First-principles data

the reaction MoO2F2(g) + 3/2 Si2H6(g) → Mo(s) + SiF2(g) + 2 SiO(g) + 9/2 H2(g) was studied in r²SCAN+rVV10//rev-vdW-DF2 (remark: this method missed its lab check, putting depositions too far uphill), where its electronic energy change of the reaction, ΔE equals 2.70 eV, its Gibbs free energy of reaction at 200 °C and 1 bar partial pressure of each gas equals -0.49 eV, its Gibbs free energy of reaction at 300 °C and 1 bar partial pressure of each gas equals -1.10 eV and its Gibbs free energy of reaction at 400 °C and 1 bar partial pressure of each gas equals -1.70 eV.